{"compound": "a-InGaZnO4 (low density, 5.24 g/cc)", "system": "In atom (neighbours O at 2.02, 2.11, 2.13, 2.15 and 2.18 Å; nearest metal In at 3.10 Å; 4.56 Å from the defect) at interstitial H (charge 0; as H on metal; nearest metals Zn at 1.7 Å, Zn at 2.3 Å, Zn at 2.9 Å, Ga at 3.1 Å and In at 3.4 Å)", "method": "LAK on r2SCAN geometries", "remark": "a learned potential made the glass; the isotropic part lacks core polarization; this form is never the stable one in HSE06", "isotropic ¹¹⁵In hyperfine coupling [MHz]": 13.9, "principal ¹¹⁵In hyperfine value (smallest in size) [MHz]": 8.8, "principal ¹¹⁵In hyperfine value (middle in size) [MHz]": 9.8, "principal ¹¹⁵In hyperfine value (largest in size) [MHz]": 23.3}
{"compound": "In2O3 (amorphous)", "system": "In atom (neighbours O at 2.05, 2.08, 2.12 and 2.33 Å; nearest metal In at 3.26 Å; 2.1 Å from the defect) with the most spin in its sphere at an O vacancy holding one H (charge 0; as H on metal; the missing O was bonded to 3 In; nearest metals In at 1.6 Å, In at 2.1 Å, In at 2.4 Å, In at 3.1 Å and In at 3.8 Å)", "method": "LAK on r2SCAN geometries", "remark": "not checked against measurements; a learned potential made the glass; the isotropic part lacks core polarization; this form is never the stable one in HSE06", "isotropic ¹¹⁵In hyperfine coupling [MHz]": 1568, "principal ¹¹⁵In hyperfine value (smallest in size) [MHz]": 1500, "principal ¹¹⁵In hyperfine value (middle in size) [MHz]": 1502, "principal ¹¹⁵In hyperfine value (largest in size) [MHz]": 1703}